* monoclinic hafnium dioxide, substitutional Mg impurity at the Hf site, total magnetization (μB): 0 for q = 0, 1 for q = -1: HISS (remark: one charge is never the lowest (negative U); one vibration describes it poorly; such values missed their lab check) effective vibrational energy ħΩ of the charge 0 state along the 0/-1 configuration coordinate 91 meV, HR factor, q = -1, starting at the q = 0 geometry 120, effective vibrational energy ħΩ of the charge -1 state along the 0/-1 configuration coordinate 36 meV